Simulation summary

compound & theory & result \\
\hline
4H-SiC grown at T = 1425 °C with anion share 0.3 and doped with Al to 10^20.2 cm^-3 & our DFT code (r2SCAN) & log10 of the holes per cm³ 19.77; acceptor level 0.160 eV; log10 of the compensating charge per cm³ 16.81; supersaturation 0.386 eV \\
WS$_{2}$ doped to 10^20.7 cm⁻³ with niobium and grown at 1100 °C with the anion chemical potential a fraction 1 of the way from the anion-poor to the anion-rich limit & VASP (PBEsol) & log10 of the holes per cm³ 20.70; supersaturation -0.127 eV \\